Simulation summary

## monoclinic GeSi2N4 [P2_1/m, No. 11], -3.6% biaxial strain in the (001) plane, other dimensions held
PBEsol results
mean in-plane stress (negative in compression): -21.76 GPa

## alpha-quartz SiO2 [P3221]
RPBE+D3 results
calculated VBM–CBM gap: 6.1 eV
measured: band gap = 9.0 eV (quartz, approximate)